Computed values

Task: estimate the DFT-LDA result for NiPd$_{2}$Sc$_{3}$ (No. 123) (-2% [110] uniaxial strain).
Answer: calculated E$_{g}$ 0.00 eV

Q: What does r²SCAN+SOC give for YMn2Si2 (Fmmm)?
A: The total magnetic moment per atom is 0.90 μB/atom.

Task: estimate the HSE06+D3(BJ) result for HgGaI4 (P-1).
Answer: ΔH$_{f}$ -0.80 eV/atom

Q: What does r2SCAN meta-GGA give for BaCuIn$_{5}$ (No. 123)?
A: The atomic volume is 26.4 Å3/atom.

Task: estimate the HSEsol result for HfNW (No. 157).
Answer: calculated E$_{g}$ 0.00 eV

Task: estimate the BEEF-vdW result for paramontroseite O$_{2}$V (shear strain of +1.8% between the [001] and [100] directions).
Answer: electronic density of states near the Fermi level (within about 0.4 eV) 0.533 states/eV per atom, near-E$_{F}$ spin polarization 96.91 %, maximum atom-resolved spin moment 1.069 Bohr magnetons, energy relative to the unstrained structure 0.510 meV atom⁻¹ and shearing stress (τ) 0.822 GPa

Q: What does HSE06 hybrid DFT give for F$_{6}$PbPd (No. 148) (biaxial ε$_{∥}$ = +1%, (0001) plane) (remark: doubtful: it relaxed to a cell whose proportions differ from the given one's by over 8%)?
A: The calculated smallest direct gap is 3.631 eV, the energy relative to the unstrained structure is 0.072 meV atom⁻¹ and the avg. in-plane stress (+ = tension) is 0.074 GPa.

Q: What does BEEF-vdW give for GaZnZr (No. 12)?
A: The atomic volume is 17.6 Å3/atom.